r²SCAN+U run on CsSrUCl6 in P-31c, #163 finished: average partial charge on cesium by Bader partitioning = 0.91 e, average partial charge on strontium by Bader partitioning = 1.63 e, average partial charge on uranium by Bader partitioning = 2.14 e, average partial charge on chlorine by Bader partitioning = -0.78 e
r²SCAN+rVV10 shifted to the HSE06 gap run on TlNBr in P2_1/c, #14 finished: static index of refraction (electronic only) = 1.94, electronic dielectric constant = 3.77, refractive index at a wavelength of 589 nm = 2.02, long-wavelength birefringence = 0.152, birefringence at 589 nm = 0.182, Abbe coefficient = 16
r2SCAN run on Ag4Se2F in Cmcm finished: avg. Bader vol. (Ag) = 18.6 Å3, avg. Bader vol. (Se) = 23.7 Å3, avg. Bader vol. (F) = 12.1 Å3
r2SCAN run on SrPd6Sn4 in P-6m2, #187 finished: real part of the dielectric constant at a wavelength of 633 nm = -2.6, imaginary dielectric function ε_2(633 nm) = 14